Formula, Space group, Method, Formation energy [eV per atom]
Na5CuAs2, R-3m, GAM, -0.1